Simulation summary

Sr3Cu2O5 in Immm, orthorhombic; DFT (r2SCAN); largest sphere-integrated spin magnetic moment: 0.47 μ_B
KBr2Cl6 in C2/c, monoclinic; r2SCAN+rVV10; electronic DOS at the Fermi energy: 0.45 per eV per atom
Zr2TiPdN in P4/mmm, tetragonal; DFT (r2SCAN); average Zr Bader charge: 1.52 e; average Ti Bader charge: 1.20 e; average Pd Bader charge: -2.16 e; average N Bader charge: -2.07 e
Y2MnB10 in Pbam; DFT (r2SCAN); largest sphere-integrated spin magnetic moment: 1.98 μ_B; stabilization energy of the best altermagnetic state over the best competing magnetic state: -33 meV per magnetic atom
Hf10NbAlSb4 in I422, tetragonal; DFT (r2SCAN); imaginary part of the dielectric constant due to interband transitions at 3 eV: 14; imaginary part of the dielectric constant due to interband transitions at 5 eV: 9.6
Ni2CoSe6 in C2/m, monoclinic; r2SCAN+rVV10 (remark: elastically unstable); C46: 4.0 GPa
La3Rh4Ga4 in I-43m, cubic; DFT (r2SCAN); modulus of rigidity (G): 34.2 GPa; Young's modulus (Y): 93.1 GPa; Poisson ratio: 0.36; ρ: 8.07 g/cm³; inverse volume compressibility: 113 GPa; universal anisotropy index (5G_V/GR + KV/KR − 6): 0.01
MoSb in P4/nmm, tetragonal; r2SCAN+rVV10; distance between nearest molybdenum atoms: 2.66 Å; nearest-neighbour Mo–Sb distance: 2.90 Å
Y(TeO3)Br in Pnma, orthorhombic; DFT (r2SCAN); average Y Bader charge: 2.28 e; average Te Bader charge: 2.37 e; average Br Bader charge: -0.74 e; average O Bader charge: -1.30 e
Rb2LiAsO4 in Cmc2_1, orthorhombic; DFT (r2SCAN); electron m* (∥ b): 0.43 mₑ; me*[100]: 0.49 mₑ; electron effective mass along c: 0.50 mₑ
Pd4CuGaAs in P4/mmm, tetragonal; DFT (r2SCAN); imaginary part of the dielectric constant due to interband transitions at 3 eV: 10; imaginary part of the dielectric constant due to interband transitions at 5 eV: 6.5
CsAlBr4 in Pnma, orthorhombic; r2SCAN+rVV10; heat of formation: -1.6 eV per atom